cubic cadmium(II) telluride, biaxially strained by +1.2% in the (001) plane by bond-order (force field) → lowest zone-center optical phonon frequency (negative if imaginary) 181.5 1/cm
PdNi₃GeSi₃ (Pm) by PET-OMat-S (machine-learned potential) → lowest zone-center optical phonon frequency (negative if imaginary) 114.3 1/cm
TaVCN (P-6) by PET-OMat-S (machine-learned potential) → lowest zone-center optical phonon frequency (negative if imaginary) 135.9 1/cm
Al₃P₂As (I-4m2) by DFT (LDA) → lowest zone-center optical phonon frequency (negative if imaginary) 102.9 1/cm, one-third of the trace of the high-frequency dielectric tensor 8.695, directionally averaged long-wavelength refractive index 2.949
W₃Ag (P2/m) by PET-OMAD-S (machine-learned potential) → lowest zone-center optical phonon frequency (negative if imaginary) 64.47 1/cm
MgCu2-type ScAl₂, biaxially strained by +3% in the (001) plane by DFT-r2SCAN → lowest zone-center optical phonon frequency (negative if imaginary) 157.6 1/cm
YSc2N3 (I4/mmm) by PET-OMat-S (machine-learned potential) → lowest zone-center optical phonon frequency (negative if imaginary) 111.4 1/cm
Y₅Al₃O₁₂ (P-1) by MACE-MPA-0 (machine-learned potential) → lowest zone-center optical phonon frequency (negative if imaginary) 107.1 1/cm
SrMg2PAs (P4mm) by PET-OMAD-S (machine-learned potential) → lowest zone-center optical phonon frequency (negative if imaginary) 82.61 1/cm
In₃AsSb₂ (Imm2) by PET-OMAD-S (machine-learned potential) → lowest zone-center optical phonon frequency (negative if imaginary) 43.08 1/cm
CuPt-ordered In₀.₅Ga₀.₅Sb by WC → lowest zone-center optical phonon frequency (negative if imaginary) 34.33 1/cm
α-alane (aluminium hydride), P = 1.5 GPa by DFT-r2SCAN → lowest zone-center optical phonon frequency (negative if imaginary) 329.7 1/cm
zirconium(IV) telluride (P-3m1), biaxially strained by +1% in the (0001) plane by DFT (LDA) → lowest zone-center optical phonon frequency (negative if imaginary) 103.8 1/cm
butter of antimony, 2D sheet by DFT-PBEsol → lowest zone-center optical phonon frequency (negative if imaginary) -101.9 1/cm
CdHgSSe (R3m), -3% biaxial strain in the (0001) plane by PET-MAD-S 1.6 (machine-learned potential) → lowest zone-center optical phonon frequency (negative if imaginary) 24.25 1/cm
Pb2HfRuO6 (P4mm) by MACE-MPA-0 (machine-learned potential) → lowest zone-center optical phonon frequency (negative if imaginary) -27.03 1/cm
Ga₃Al₂InN₆ (P31m) by PET-OMat-S (machine-learned potential) → lowest zone-center optical phonon frequency (negative if imaginary) 134.2 1/cm
ordered In₀.₅Al₀.₅Sb (P-4m2), biaxially strained by -1.5% in the (001) plane by DFT-PBE → lowest zone-center optical phonon frequency (negative if imaginary) 59.38 1/cm
ordered Hg₀.₅Zn₀.₅Se (P3m1) by DFT (LDA) → lowest zone-center optical phonon frequency (negative if imaginary) 30.33 1/cm
lead zirconate titanate 50/50 (P4/mmm) by WC → lowest zone-center optical phonon frequency (negative if imaginary) -203.6 1/cm
Ag2CuAl (I-4m2) by PET-MAD-S 1.6 (machine-learned potential) → lowest zone-center optical phonon frequency (negative if imaginary) 105.8 1/cm
δ′-niobium mononitride (P6₃/mmc), biaxially strained by +2% in the (0001) plane by DFT-r2SCAN → lowest zone-center optical phonon frequency (negative if imaginary) 155.3 1/cm
Ga₂AsBi (P-4m2), biaxially strained by -2.25% in the (110) plane by AM05 → lowest zone-center optical phonon frequency (negative if imaginary) 42.40 1/cm
ordered Si₀.₅Ge₀.₅ (Pmma) by MACE-MPA-0 (machine-learned potential) → lowest zone-center optical phonon frequency (negative if imaginary) 106.6 1/cm
marcasite-type osmium diantimonide, uniaxial strain ∥ [100]: +2%, transverse dimensions constant by PET-OMat-S (machine-learned potential) → lowest zone-center optical phonon frequency (negative if imaginary) 86.17 1/cm
ordered ZnS₀.₅Se₀.₅ (P3m1) by PET-OMat-S (machine-learned potential) → lowest zone-center optical phonon frequency (negative if imaginary) 62.30 1/cm
Ca3Ag3P2Bi (P-6) by DFT-PBEsol → lowest zone-center optical phonon frequency (negative if imaginary) 71.90 1/cm
Ti₂SnO₆ (C222) by MACE-MPA-0+D3(BJ) (machine-learned potential) → lowest zone-center optical phonon frequency (negative if imaginary) -74.88 1/cm
ordered Zr₀.₂₅Hf₀.₇₅Si (Pm) by PET-OMAD-S (machine-learned potential) → lowest zone-center optical phonon frequency (negative if imaginary) 110.9 1/cm
anhydrite II (calcium sulphate), biaxially strained by -1.6% in the (001) plane by DFT-PBEsol → lowest zone-center optical phonon frequency (negative if imaginary) 62.12 1/cm, one-third of the trace of the high-frequency dielectric tensor 2.774, directionally averaged long-wavelength refractive index 1.666; vs measured: unstrained CaSO4 (Cmcm): refractive index = 1.57 (anhydrous); unstrained CaSO4 (anhydrite, Cmcm): electronic permittivity = 2.5 (polycrystal, optical frequencies)
titanium monoaluminide (P-6m2), biaxially strained by -3% in the (0001) plane by DFT-PBEsol → lowest zone-center optical phonon frequency (negative if imaginary) 178.6 1/cm
In₂GaAlO₄ (P-3m1) by DFT-PBEsol → lowest zone-center optical phonon frequency (negative if imaginary) 43.69 1/cm